DFT results

ωB97X-D3(BJ) gives the protolytic cleavage of a ligand from ReF₆ by CH₃CH(CH₃)OH yielding Re(CH₃CH(CH₃)O)F₅ and HF in the gas phase a length of the reacting Re–F bond in the first reactant of 1.82 angstrom, a Re–F Mayer bond order in the first reactant (reacting bond) of 1.07, a net charge on the Re atom in reactant 1 by Hirshfeld partitioning of 0.92 e, a reacting H-O bond distance in reactant 2 of 0.96 angstrom and a H-O Mayer BO (reacting bond, reactant 2) of 0.98.